Simulation summary

## monoclinic HfZrS₆ in Pm, No. 6, at 300 K
r2SCAN+rVV10 results
lattice thermal conductivity (a): 10 W/(m K)
lattice thermal conductivity (b): 22 W/(m K)
lattice thermal conductivity (c): 1.8 W/(m K)

## rhombohedral TlTmTe₂ in R3̄m, No. 166
r2SCAN+rVV10 results
percent change of axes for 1 percent of volume (a): 0.34
percent change of axes for 1 percent of volume (c): 0.32

## Ag4CdSi2S7 in Cc
r2SCAN results
energy above hull: 5 meV/atom
cohesive energy: 3.57 eV/atom
density: 4.49 g/cm³

## monoclinic Ir(SO₄)₂ in C2/m, No. 12
PBEsol+U results
remark: has imaginary modes; without LO-TO splitting
top optical phonon: 1340 cm-1